We ran DFT (PBE) on TiNb₂MoN₄ (space group P3m1, no. 156) and found that its DOS within ~0.2 eV of E_F is 0.393 states/eV per atom. When TiZrC₂ (space group P4/mmm, no. 123) is calculated with DFT (PBEsol), the DOS within ~0.2 eV of E_F is 0.158 states/eV per atom, the average Fermi velocity is 4.824 10⁵ m/s, the arithmetic mean of the Voigt and Reuss shear moduli is 174.1 GPa, the Young's modulus (Voigt–Reuss–Hill average) is 421.5 GPa, the elastic tensor component C11 is 465.9 GPa and the elastic tensor component C12 is 150.6 GPa. We ran MS2 on Te (space group Pm-3m) (-1.5% biaxial strain in the (110) plane) and found that its DOS within ~0.2 eV of E_F is 0.542 states/eV per atom and its mean in-plane stress (negative in compression) is -1.008 GPa. We ran LAK on NaTl-type LiIn (remark: doubtful) and found that its DOS within ~0.2 eV of E_F is 0.128 states/eV per atom. We ran r2SCAN meta-GGA on Ni₂ReSn (space group Fm3̄m, no. 225) and found that its DOS within ~0.2 eV of E_F is 0.647 states/eV per atom, its average Fermi velocity is 3.472 10⁵ m/s, its spin polarization near E_F is 8.50 % and its highest spin moment of any atom is 1.486 μ_B. We ran DFT (PBEsol) on Ni₄BC (space group I422, no. 97) and found that its DOS within ~0.2 eV of E_F is 0.541 states/eV per atom. We ran r2SCAN meta-GGA on AlTiGeN (space group P6̄m2, no. 187) (at 6 GPa) and found that its DOS within ~0.2 eV of E_F is 0.262 states/eV per atom. We ran DFT (PBE) on a sheet of HfNbMoS₆ and found that its DOS within ~0.2 eV of E_F is 0.607 states/eV per atom. When CoNi3SiGe3 (space group Pm) (+6.75% shear strain between [100] and [010]) is calculated with WC, the DOS within ~0.2 eV of E_F is 0.301 states/eV per atom. We ran r2SCAN meta-GGA on AgCuAl (space group P3m1, no. 156) (at 6 GPa) and found that its DOS within ~0.2 eV of E_F is 0.284 states/eV per atom and its average Fermi velocity is 9.494 10⁵ m/s. When TiS2 (space group P-3m1) (+0.5% biaxial strain in the (0001) plane) is calculated with DFT (PBEsol) (remark: doubtful), the DOS within ~0.2 eV of E_F is 0.187 states/eV per atom. When Au₂Cu₂In₃Sn (space group Pmm2, no. 25) (-0.5% biaxial strain in the (001) plane) is calculated with optB88-vdW, the DOS within ~0.2 eV of E_F is 0.328 states/eV per atom.